Al7P5Sb2 (R3m)
functional: r2SCAN
density: 3.050 g/cm³
mean distance to the nearest neighbour: 2.406 Å
lattice constant a: 4.005 Å
lattice constant c: 69.03 Å
mean distance from the Al site to its 4 nearest neighbours: 2.461 Å